{"formula": "monoclinic ZrO₂", "case": "substitutional Sb impurity at the Zr site (SbZr), charge 0, spin 1/2, about C1 symmetry, nucleus: Sb with 6 O at 2.01 to 2.30 Å, part of the defect and with the most spin", "xc": "HSE", "remark": "this charge is never the stable one; the isotropic part lacks core polarization", "¹²¹Sb HFC tensor principal value closest to zero [MHz]": 16020, "antimony-121 hyperfine interaction tensor eigenvalue of second-largest magnitude [MHz]": 16028, "antimony-121 hyperfine interaction principal value of greatest magnitude [MHz]": 16260}
{"formula": "beta-Si₃N₄", "case": "substitutional Sb impurity at the N site (SbN), charge +1, spin 1/2, on the N site with 3 Si at a mean 1.74 Å, about Cs symmetry, nucleus: Sb with 3 Si at 2.41 to 2.61 Å and 2 N at 2.69 Å, part of the defect and with the most spin", "xc": "HSE", "remark": "this charge is never the stable one; the isotropic part lacks core polarization", "¹²¹Sb HFC tensor principal value closest to zero [MHz]": -362, "antimony-121 hyperfine interaction tensor eigenvalue of second-largest magnitude [MHz]": -368, "antimony-121 hyperfine interaction principal value of greatest magnitude [MHz]": 732}